Calculated properties

Within DFT-r2SCAN, HfCuSi2 (space group P4/nmm) is found to have a mean energy of a set of vacancies of 2.00 eV.
The (111) facet of cubic hafnium(IV) oxide (space group Fm-3m, #225) was studied in DFT-r2SCAN, where its ionization energy equals 7.2 eV.
Sc15ZrMo8O48 (space group P1, #1) was studied in DFT-r2SCAN (remark: the magnetic order is undecided), where its largest atomic moment equals 0.48 μB, its magnetisation equals 0.01 T and its lead of parallel spins over the best other order equals 0.0 meV per magnetic atom.
Within r2SCAN+rVV10, 1T-vanadium(IV) selenide is found to have an exfoliation energy of 22.9 meV/Å² and an exfoliation energy without the dispersion term of 5.2 meV/Å².
The (213) facet of VNi2Ir (space group I-4m2, #119) (ISPIN = 1) was studied in DFT-r2SCAN, where its surface energy equals 2.8 J/m².
ZrB (zirconium monoboride) (space group R-3m, #166) was studied in DFT-PBEsol, where its shear modulus equals 91 GPa and its Young's modulus equals 230 GPa.
Within DFT-HSE06, In4TiO8 (space group C2/m, #12) is found to have a formation energy of -1.9 eV per atom.
La6Rh3Pd (space group P2_1/m, #11) was studied in DFT-PBEsol, where its volume equals 28 Å³ per atom.
Within DFT-r2SCAN, Cs2TeO2F4 (space group I4/mmm, #139) is found to have a magnetic moment of 0.0 μB per atom.
Nb16N (space group P4/mmm) (no spin) was studied in DFT-r2SCAN, where its volume equals 17 Å³ per atom.
Within DFT-r2SCAN, the (311) surface of C15 ZrCo2 (space group Fd-3m) is found to have a work function of 4.1 eV.
Within DFT-r2SCAN, the (11-23) surface of Tl3AsSe3 (space group R3m) is found to have a surface energy of 0.2 J/m².
Within DFT-r2SCAN, KLaPdO3 (space group Immm, #71) is found to have a density of 5.56 g/cm³, an energy above competing phases of 88 meV/atom and a cohesive energy of 4.99 eV/atom.
Within r2SCAN+rVV10, Ag3Sc(PO4)2 (space group C2/m) is found to have an electron effective mass of 0.60 electron masses.
Within DFT-r2SCAN, BaHo2O4 (space group Pnma) is found to have a binding energy of a hydrogen-like donor of 45.58 meV, an orbital radius of a hydrogen-like donor of 8.8 Å and a static permittivity that screens a point charge of 17.7.
Pt8In (space group I4/mmm, #139) was studied in DFT-r2SCAN, where its formation energy equals -0.2 eV per atom.
cubic scandium dodecaboride was studied in RPA on RPBE's orbitals, for r2SCAN+rVV10's lowest face, where its surface energy by the RPA equals 2.68 J/m².
ZnBe2Te3 (space group Imm2, #44) was studied in DFT-HSE06, where its calculated least direct gap equals 2.94 eV.
Sr3WO6 (tristrontium tungstate) (space group R-3, #148) was studied in DFT-HSE06, where its calculated band gap equals 4.8 eV.
Within DFT-r2SCAN, the (101) facet of La5AgTe4 (space group C2/m, #12) is found to have a work function of 2.9 eV.
Within r2SCAN+rVV10, In3SbTe2 (indium antimony telluride) (space group Immm, #71) is found to have a bulk modulus of 53 GPa.
Within DFT-r2SCAN, GaV3O9 (space group C2/c, #15) is found to have a magnetic moment of 0.0 μB per atom.
Y2Cu3Ga5 (space group Ibam, #72) was studied in DFT-r2SCAN, where its volume equals 17 Å³ per atom.
Within DFT-HSE06, BaSn3S4 (space group Pm, #6) is found to have a calculated band gap of 1.3 eV.
Within r2SCAN+U, Mn6Au(P3O10)(P2O7)2 (space group P2_1/m, #11) is found to have a largest atomic moment of 4.26 μB, a magnetisation of 0.00 T and a lead of parallel spins over the best other order of -3 meV per magnetic atom.
Within DFT-PBEsol, LaZnC (space group C2/m, #12) is found to have a bulk modulus of 66 GPa.
Within DFT-r2SCAN, MgTi3 (space group Pm-3m) is found to have a magnetic moment of 0.0 μB per atom.
Within DFT-r2SCAN, CaThNb2O8 (space group C2, #5) is found to have a formation energy of -3.4 eV per atom.
Within r2SCAN+rVV10, Cu5S4 (space group P-3m1, #164) is found to have a magnetic moment of 0.0 μB per atom.
Within DFT-HSE06, SrSbSe2F (space group P4/nmm, #129) is found to have a calculated band gap of 0.2 eV.
hexagonal barium metatitanate (space group P6_3/mmc, #194) was studied in DFT-r2SCAN (remark: with most of the surface rearranged), where its elongation of the equilibrium shape equals 1, its flatness of the equilibrium shape equals 1.06, its mean surface energy of the equilibrium shape equals 1.061 J/m² and its formation energy of a 5 nm particle equals -3.282 eV per atom.
Within RPBE, the (100) facet of BaSrAs3 (space group Pnna, #52) is found to have an adsorption energy of N by RPBE of 1.14 eV.